Calculated properties

compound & symmetry & theory & volume [Å³ per atom] \\
\hline
L10 PdAu & P4/mmm & PBE & 16.7 \\
orthorhombic ordered Cd$_{0.25}$Mg$_{0.75}$S$_{0.25}$Te$_{0.75}$ & No. 25 & MACE-MPA-0 (machine-learned potential) & 32.0 \\
Pd4Pt2Si3 & Amm2 & r²SCAN & 14.4 \\
tetragonal AgNiIn$_4$ & No. 97 & SevenNet-l3i5 (machine-learned potential) & 20.9 \\